Computed values

compound; symmetry; system; method; remark; elastic strain energy [meV/atom]
Sc2Ge2Se2S3; P3m1; +0.5% (0001) biaxial strain; GGA-PBEsol; doubtful: it includes the strain energy of another functional's geometry; 4.177